{"compound": "h-boron nitride", "space_group": "P6_3/mmc, #194", "system": "Co(B) center, with the pure elements as reservoirs", "method": "r2SCAN+rVV10 with HSE06 band edges", "remark": "not converged with the cell's size; not checked against measurements", "formation energy with Fermi level in mid gap [eV]": 6.55, "most stable charge with Fermi level in mid gap [e]": 0.00}